Calculated properties

When C8H15N3O2S (P-1, #2) is calculated with r²SCAN+rVV10, the electron band mass is 4.20 m_0.
When O3Pb2 (Pnma, #62) is calculated with DFT-r2SCAN, the electron band mass is 2.00 m_0.
We ran DFT-r2SCAN on BaNb2O3(AsO4)2 (R-3m) and found that its electron band mass is 0.89 m_0.
We ran r²SCAN+U on double perovskite La2LiMoO6 and found that its electron band mass is 2.90 m_0.
We ran DFT-r2SCAN on Li4HfTiO6 (C2) and found that its electron band mass is 2.60 m_0.
When BaNaO9P3 (P2_12_12_1, #19) is calculated with DFT-r2SCAN, the electron band mass is 0.52 m_0.
We ran r²SCAN+U on CoCu3F8 (P1, #1) and found that its electron band mass is 7.80 m_0.
We ran r²SCAN+rVV10 on CsCaBi (P4/nmm) and found that its electron band mass is 0.20 m_0.
We ran r²SCAN+U+rVV10 on InCrBr3 (P21/c) and found that its electron band mass is 2.30 m_0.
We ran r²SCAN+rVV10 on C22H28MnN6O10S2 (P-1, #2) and found that its electron band mass is 5.40 m_0.
We ran r²SCAN+rVV10 on Cl7Nb3S (P3m1, #156) and found that its electron band mass is 3.50 m_0.
We ran r²SCAN+rVV10 on Cs3NbSe4 (Pnma) and found that its electron band mass is 2.30 m_0.
We ran r²SCAN+U+rVV10 on CsCdCrCl6 (P312) and found that its electron band mass is 37.00 m_0.
When Fr3H5Zn (I4/mcm, #140) is calculated with DFT-r2SCAN, the electron band mass is 0.77 m_0.
When BaMg2N2 (I4/mmm, #139) is calculated with DFT-r2SCAN, the electron band mass is 0.68 m_0.
When Cl5In (P2/m, #10) is calculated with r²SCAN+rVV10, the electron band mass is 0.74 m_0.
When NaMgSb (P4/nmm) is calculated with r²SCAN+rVV10, the electron band mass is 0.45 m_0.
When Hf2Li2MnSe6 (C2/m, #12) is calculated with DFT-r2SCAN, the electron band mass is 0.70 m_0.
When Pb3GaCl7 (C2/m) is calculated with r²SCAN+rVV10, the electron band mass is 1.20 m_0.
We ran DFT-r2SCAN on CuMg2O3 (C2/m, #12) and found that its electron band mass is 2.10 m_0.
We ran r²SCAN+rVV10 on Br2CeF (R3m, #160) and found that its electron band mass is 48.00 m_0.
We ran DFT-r2SCAN on AlCsF6K2 (P2_1/c, #14) and found that its electron band mass is 0.58 m_0.
When BiO8Rb3V2 (P-3m1, #164) is calculated with DFT-r2SCAN, the electron band mass is 4.00 m_0.
We ran r²SCAN+rVV10 on TlRhCl6 (C2) and found that its electron band mass is 2.00 m_0.